According to HSE06 on r²SCAN geometries, an O atom (bonded to 4 In; 3.21 Å from the defect) at interstitial H (charge -1; as a hydroxyl; nearest metals In at 2.4 Å, In at 2.5 Å, In at 2.6 Å, In at 2.8 Å and In at 3.1 Å) in amorphous In2O3 (remark: such values missed their lab check; a learned potential made the glass; the structure isn't a minimum in HSE06; metals trap two of the electrons, and in HSE06 such forms are almost never as stable as charge +1; includes a lasting rearrangement of the glass) has a C_Q (e²qQ/h) of ¹⁷O of -1.55 MHz. According to LAK, tetragonal ZrCuSiAs (P4/nmm, #129) (r²SCAN geometry) has a resistivity–mean free path product for transport along a, constant-λ approximation of 25.0 ×10⁻¹⁶ Ω m², a c-axis ρ₀λ figure of merit in the constant-mean-free-path approximation of 64.9 ×10⁻¹⁶ Ω m² and a product of bulk resistivity and electron mean free path ρ$_{0λ}$ (constant λ, conductivity averaged over directions) of 31.5 ×10⁻¹⁶ Ω m². According to ωB97X-D3(BJ), the gas-phase ligand exchange Ni(CH2CHCH2)Cp + Al(CH3)3 → Ni(CH2CHCH2)(CH3) + Al(CH3)2Cp has a length of the newly formed Ni–C bond in the first product of 1.89 Å, a Mayer's bond order for the new nickel-carbon bond in the first-listed product of 0.93, a Hirshfeld charge q(Ni) in the first product of 0.18 e, a newly formed Al–C bond distance in product 2 of 2.26 Å, a MBO of the newly formed Al–C bond in product 2 of 1.88 and a partial atomic charge of aluminum in the second product (Hirshfeld method) of 0.50 e. At the HSE06 + Boltzmann transport with a constant mean free path level, D024 HfPt3 (P63/mmc) (r2SCAN structure) (remark: the same calculation in r2SCAN missed its lab check) shows an apparent carrier concentration from the magnitude of the mean Hall coefficient at 295 K of 0.813 ×10²² cm⁻³ and a Hall mobility μ$_H$ at 295 K per nanometer of mean free path of 1.04 cm²/(V s). At the CCSD(T)//ωB97X-D3(BJ) level, the gas-phase ion-pair formation e⁻ + Pd(allyl)(OH) → Pd(OH)⁻ + allyl⁺ + e⁻ (remark: not checked against measurements) shows a 0 K thermochemical threshold energy of 9.64 eV. At the rev-vdW-DF2 level, the reaction Al(CH3)2(Cp)* → Al(CH3)(Cp)* + CH3* on Al-terminated θ-CuAl2(001) (remark: this method missed its lab check) shows an activation energy from the adsorbed reactant of 0.16 eV and an E$_{TS}$ − E(gas-phase reactant) of -0.85 eV. According to r²SCAN, europium-doped HfO$_2$ in the polar Pca2_1 phase, Eu on 12.5% of cation sites with compensating V_O on 3.12% of O sites (0 GPa, Hf$_{28}$Eu$_4$O$_{62}$ quasirandom supercell, single configuration) (remark: not checked against measurements) has a direction-averaged optical permittivity of 4.60. According to r²SCAN, a substitutional zirconium impurity at the aluminum site (ZrAl) in tetragonal titanium trialuminide (TiAl$_3$) (I4/mmm, #139) (lowest-energy inequivalent site) (remark: not checked against measurements) has a heat of solution of zirconium (references: bulk Zr and bulk Al) of 0.51 eV.